Calculated properties

According to PET-OMat-S+D3(BJ) (machine-learned potential), rhombohedral SnZnSe2 (#160) has a lowest zone-center optical phonon frequency (negative if imaginary) of 37.21 1/cm.